First-principles data

SnGeSeTe, sheet, +0.8% uniaxial strain in its plane, at right angles to a shortest lattice vector by PBE+D3(BJ) => energy relative to the unstrained cell 0.143 meV/atom, uniaxial stress, positive in tension 0.114 N/m
Pt1 Si1 Ti1 (#62), ε_biax = +2% in the (001) plane by DFT (PBEsol) => energy relative to the unstrained cell 11.96 meV/atom, mean in-plane stress, positive in tension 6.588 GPa
Au3 Cu5 Sn8 (#6), +1% strain applied along the [001] axis by PET-OMat-S (machine-learned potential) => energy relative to the unstrained cell 0.575 meV/atom, uniaxial stress, positive in tension 0.848 GPa
SiO2 (Fd-3m), +3.6% uniaxial strain along [001], other dimensions held by PET-OMat-S (machine-learned potential) => energy relative to the unstrained cell 12.72 meV/atom, uniaxial stress, positive in tension 6.473 GPa
Au5 Cu3 Sn8 (#12), ε_biax = +1.5% in the (001) plane by MACE-MPA-0 (machine-learned potential) => energy relative to the unstrained cell 2.277 meV/atom, mean in-plane stress, positive in tension 1.076 GPa
Au1 Bi2 Cu1 S4 (#6), ε_biax = -0.75% in the (001) plane by MACE-MPA-0 (machine-learned potential) => energy relative to the unstrained cell 0.540 meV/atom, mean in-plane stress, positive in tension -0.514 GPa
Fe1 Mn1 Te2 (#164), ε_biax = -0.5% in the (0001) plane by MACE-MPA-0 (machine-learned potential) => energy relative to the unstrained cell 0.291 meV/atom, mean in-plane stress, positive in tension -0.438 GPa
Bi₂Te₃ (bismuth telluride), two-dimensional structure, in-plane strain: +2.25%, biaxial by DFT-LDA => energy relative to the unstrained cell 7.747 meV/atom, mean in-plane stress, positive in tension 1.607 N/m
C3 Si2 (#160), ε_biax = -1% in the (11-20) plane by MACE-MPA-0 (machine-learned potential) => energy relative to the unstrained cell 2.942 meV/atom, mean in-plane stress, positive in tension -4.898 GPa
AgInW2O8 (P2/c), -2.4% biaxial strain in the (001) plane, other dimensions held by DFT (r2SCAN) => energy relative to the unstrained cell 12.98 meV/atom, mean in-plane stress, positive in tension -6.869 GPa
Ca1 Ga1 O6 Sr1 Ta1 (#82), ε_biax = +1.2% in the (001) plane by MACE-MPA-0 (machine-learned potential) => energy relative to the unstrained cell 2.458 meV/atom, mean in-plane stress, positive in tension 2.603 GPa
beta-Si3N4 (P63/m), +1% uniaxial strain along [11-20] by DFT (PBE) => energy relative to the unstrained cell 1.022 meV/atom, uniaxial stress, positive in tension 3.140 GPa
Ge2 Si2 Ta1 Ti3 (#47), ε_biax = -1.5% in the (100) plane by MACE-MPA-0 (machine-learned potential) => energy relative to the unstrained cell 3.951 meV/atom, mean in-plane stress, positive in tension -2.675 GPa
ordered Sn₀.₇₅Si₀.₂₅O₂ (#148), ε_biax = +1% in the (0001) plane by MACE-MPA-0 (machine-learned potential) => energy relative to the unstrained cell 3.292 meV/atom, mean in-plane stress, positive in tension 4.981 GPa
Mo1 Si4 Ti1 (#38), (001) in-plane biaxial strain of +3%, no out-of-plane cell relaxation by PET-MAD-S 1.6 (machine-learned potential) => energy relative to the unstrained cell 29.14 meV/atom, mean in-plane stress, positive in tension 10.57 GPa
C1 N2 Ta6 (#12), ε_biax = +1.2% in the (001) plane by PET-OMat-S (machine-learned potential) => energy relative to the unstrained cell 3.086 meV/atom, mean in-plane stress, positive in tension 2.825 GPa
BaZnOS (barium zinc oxysulfide) (#63), -3% strain applied along the [100] axis by r²SCAN+D3(BJ)-ATM => energy relative to the unstrained cell 6.019 meV/atom, uniaxial stress, positive in tension -3.339 GPa
CdHgZn2S4 (Cm), -2% biaxial strain in the (100) plane by PET-MAD-S 1.6 (machine-learned potential) => energy relative to the unstrained cell 5.856 meV/atom, mean in-plane stress, positive in tension -2.136 GPa
HfSe2, sheet, +1.6% biaxial strain in its plane by SevenNet-0+D3(BJ) (machine-learned potential) => energy relative to the unstrained cell 4.295 meV/atom, mean in-plane stress, positive in tension 1.048 N/m
La1 O6 Sc2 Y1 (#164), ε_biax = +0.75% in the (0001) plane by DFT-LDA => energy relative to the unstrained cell 1.114 meV/atom, mean in-plane stress, positive in tension 1.838 GPa
Co2 Cu1 Ni2 (#160), (0001) in-plane biaxial strain of +1.5%, no out-of-plane cell relaxation by PET-OMat-S (machine-learned potential) => energy relative to the unstrained cell 6.713 meV/atom, mean in-plane stress, positive in tension 6.290 GPa
CdSnSbBi (Pmm2), -2% biaxial strain in the (100) plane by DFT-LDA (remark: doubtful: it relaxed to a cell whose proportions differ from the given one's by over 8%) => energy relative to the unstrained cell 4.404 meV/atom, mean in-plane stress, positive in tension -1.416 GPa
Co₂SiO₄ (cobalt orthosilicate) (#227), +2% strain applied along the [001] axis by MACE-MPA-0 (machine-learned potential) => energy relative to the unstrained cell 1.881 meV/atom, uniaxial stress, positive in tension 2.955 GPa
N2 O3 Ti3 (#8), ε_biax = +1% in the (010) plane by PET-OMAD-S (machine-learned potential) => energy relative to the unstrained cell 1.968 meV/atom, mean in-plane stress, positive in tension 2.829 GPa